{"compound": "LuCuO2", "space_group": "R-3m", "method": "hybrid DFT (HSE06)", "ΔH_f [eV/atom]": -2.50}
{"compound": "BaCu2O3", "space_group": "Cmmm", "system": "neutral vacant oxygen site (3-fold site), 36-atom cell, from the pure elements", "method": "r²SCAN+D4", "E_form [eV]": 2.00}
{"compound": "TaMo2Si6", "space_group": "C222", "system": "neutral vacant silicon site (next to 2 Mo, 5 Si and 3 Ta), 36-atom cell", "method": "DFT (r2SCAN)", "average outward movement of the atoms coordinating the defect site [Å]": -0.036, "displacement d_max of the most displaced host atom [Å]": 0.133}
{"compound": "MgLaGa2Al", "space_group": "I-4m2", "system": "(100) surface, 8.6 Å film", "method": "hybrid DFT (HSE06)", "work function [eV]": 3.94}
{"compound": "Zr2Ag3", "space_group": "I4/mmm", "method": "hybrid DFT (HSE06)", "density of states within about 0.2 eV of the Fermi energy [states/eV per atom]": 0.428}
{"compound": "HgGeS", "space_group": "P3m1", "system": "(11-20) surface, 10.7 Å film", "method": "r²SCAN+SOC", "remark": "doubtful: it includes the strain energy of another functional's geometry", "specific surface energy [J m⁻²]": 0.21}
{"compound": "Nb4AlC2P", "space_group": "P-6m2", "system": "(11-20) surface, 7.9 Å film", "method": "DFT (r2SCAN)", "specific surface energy [J m⁻²]": 2.59}
{"compound": "ordered Rb0.8K0.2H", "space_group": "R-3m", "system": "neutral vacant rubidium site (site 2 of 2), 40-atom cell, from the pure elements", "method": "DFT-PBEsol", "E_form [eV]": 2.88}
{"compound": "SrNiSn2Pb", "space_group": "Imm2", "method": "DFT (r2SCAN)", "density of states within about 0.4 eV of the Fermi energy [states/eV per atom]": 0.360, "SrNiPb3–SrNiSn3 mixing energy (I4mm endmembers as reference) [meV per atom]": 9.655}
{"compound": "Ca2PdAu", "space_group": "P21/m", "system": "(010) surface, 8.9 Å film", "method": "DFT-PBEsol", "calculated VBM–CBM gap [eV]": 0.00}
{"compound": "RaFAt", "space_group": "P4/nmm", "system": "(1 0 0) face, 9.6 Å film", "method": "HISS", "ionization potential [eV]": 5.70}
{"compound": "La2Ni2SbP", "space_group": "P-6m2", "system": "platinum incorporated on the nickel sublattice (next to 3 Sb), 1 in 8", "method": "WC", "density of states within about 0.4 eV of the Fermi energy [states/eV per atom]": 0.596}
{"compound": "Pd2SnTe3Se3", "space_group": "Cm", "system": "neutral vacant tellurium site (5-fold site), 27-atom cell, from the pure elements", "method": "DFT-PBEsol", "E_form [eV]": 0.67}
{"compound": "RaNa2SiS4", "space_group": "I-42m", "method": "DFT-PBEsol", "cell volume per atom [A^3/atom]": 24.7}
{"compound": "Cr5Rh", "space_group": "P4/mmm", "system": "cobalt incorporated on the chromium sublattice (13-fold site), 1 in 20", "method": "PBEsol+DMFT", "largest long-lived d-shell local moment in the paramagnetic state [Bohr magnetons]": 1.410, "largest instantaneous d-shell magnetic moment [Bohr magnetons]": 2.514}
{"compound": "Hg2Zn2STe3", "space_group": "Cm", "system": "(010) surface, 4.3 Å film", "method": "r²SCAN+D4", "calculated lowest direct band-gap energy E_dir [eV]": 2.386}
{"compound": "AcCuTeO6", "space_group": "P312", "system": "neutral vacant oxygen site, 27-atom cell, from the pure elements", "method": "DFT-PBEsol", "remark": "doubtful: two programs disagree under PBEsol", "E_form [eV]": 2.03}
{"compound": "Fe2NiTe2", "space_group": "Ibam", "method": "DFT (LDA)", "density of states within about 0.2 eV of the Fermi energy [states/eV per atom]": 0.992, "spin polarization ratio near the Fermi energy [%]": -23.72, "largest atomic spin magnetic moment [Bohr magnetons]": 2.525}
{"compound": "K2ThAu2Te4", "space_group": "C2/m", "system": "(100) surface, 8.1 Å film", "method": "PET-OMat-S (machine-learned potential)", "remark": "doubtful: the cell's symmetry or starting geometry may have kept it from a lower structure", "specific surface energy [J m⁻²]": 0.16}
{"compound": "kesterite Cu2ZnGeS4", "space_group": "I-4", "system": "tantalum incorporated on the germanium sublattice, 1 in 4", "method": "TASK", "total spin magnetic moment of the cell [Bohr magnetons]": 1, "largest atomic spin magnetic moment [Bohr magnetons]": 0.744}
{"compound": "Sc2Mn2CoAl", "space_group": "C2/m", "method": "DFT-PBEsol", "total magnetic moment per atom [Bohr magnetons per atom]": 0.29}
{"compound": "ordered PtSe1.5Te0.5", "space_group": "C2/m", "system": "2D sheet, 3 layers", "method": "r²SCAN+rVV10", "mean nearest-neighbor separation [Å]": 2.538, "vertical distance between the top and bottom atoms [Å]": 13.96, "mean interlayer distance [Å]": 5.439}
{"compound": "Sr2Mg4InGe3", "space_group": "P-4m2", "system": "neutral magnesium antisite on the germanium site (4-fold site), 30-atom cell", "method": "HISS", "density of states within about 0.4 eV of the Fermi energy [states/eV per atom]": 0.177}
{"compound": "ScS", "space_group": "P6_3/mmc", "method": "DFT-PBEsol", "ΔH_f [eV/atom]": -1.98, "experiment": "ScS (NaCl type, Fm-3m): formation enthalpy = -413 kJ/mol, or -2.14 eV/atom (298 K)"}
{"compound": "ordered In0.5Ga0.5As", "space_group": "Amm2", "system": "(1 1 0) face, 8.7 Å film", "method": "hybrid DFT (HSE06)", "remark": "doubtful: it includes the strain energy of another functional's geometry", "specific surface energy [J m⁻²]": 0.32}
{"compound": "Ti6CuSe2", "space_group": "P-62m", "method": "SG4", "ΔH_f [eV/atom]": -0.64}
{"compound": "Mg3IrCu", "space_group": "Cmcm", "system": "(0 0 1) face, 8.9 Å film", "method": "hybrid DFT (HSE06)", "calculated VBM–CBM gap [eV]": 0.00}
{"compound": "CaLaPt4Sn2", "space_group": "P-6m2", "system": "antimony incorporated on the tin sublattice, 1 in 8", "method": "DFT-PBEsol", "density of states within about 0.4 eV of the Fermi energy [states/eV per atom]": 0.501}
{"compound": "MgScSe2", "space_group": "P-3m1", "system": "N substituting for Se (next to 3 Mg and 3 Sc), 1 in 18", "method": "rMS-RPBEl", "substitution energy E_sub [eV]": 0.78}
{"compound": "LiLaGe2", "space_group": "Pnma", "method": "r²SCAN+rVV10+SOC", "density of states within about 0.4 eV of the Fermi energy [states/eV per atom]": 0.256}
{"compound": "MgAuBiTe3", "space_group": "P2_1/m", "system": "(1 1 0) face, 7.8 Å film", "method": "optB86b-vdW", "remark": "doubtful: it includes the strain energy of another functional's geometry", "specific surface energy [J m⁻²]": 0.30}
{"compound": "Mg2Pb2S3Se", "space_group": "Pm", "system": "Br substituting for S (site 3 of 3), 1 in 12", "method": "DFT (r2SCAN)", "calculated maximum bandgap in the neighbourhood of the Fermi energy [eV]": 0.983, "calculated energy separation between the highest filled and lowest empty states [eV]": 0.000}